First-principles data

When ZrHf2TaNbN5 (Imm2) is calculated with DFT-PBE, the mean bond length at the Ta site for 6-fold coordination is 2.233 Å. When ordered Ta₀.₂₅Nb₀.₇₅NO (Cm) is calculated with DFT-PBE, the mean bond length at the Ta site for 6-fold coordination is 2.083 Å and the mean bond length at the Nb site for 6-fold coordination is 2.069 Å. We ran DFT-PBEsol on La₂TaSbO₈ (Cm) and found that its mean bond length at the Ta site for 6-fold coordination is 1.984 Å and its mean bond length at the Sb site for 6-fold coordination is 1.986 Å. When LaYTaNbO₈ (P2) is calculated with DFT-PBE, the mean bond length at the Ta site for 6-fold coordination is 2.041 Å and the mean bond length at the Nb site for 6-fold coordination is 2.042 Å.